DFT results

Calculations on CuAl2-type NiTa2 (I4/mcm) with DFT (LDA) (remark: doubtful: it includes the strain energy of another functional's geometry) yield a formation energy from the elements of -0.2 eV per atom.
Calculations on SrSnSe3 (P63/mmc) with DFT-PBEsol yield a density of states N(E) averaged over approximately E_F ± 0.2 eV of 0.456 states/eV per atom.